Simulation summary

[r2SCAN on HSE06 geometries] monoclinic HfO2 in P21/c, La on Hf's site next to La on Hf's site, charge -1, spin 1/2, about C1 symmetry, nucleus: O with 2 Hf at 2.08 to 2.12 Å and 2 La at 2.38 to 2.39 Å, 2.52 Å from the atom with the most spin (remark: this charge is never the stable one; in a test radical the isotropic part was over 25% off the all-electron value): isotropic ¹⁷O hyperfine coupling a = -8.73 MHz, axial ¹⁷O hyperfine coupling b (A∥ = a + 2b) = -9.78 MHz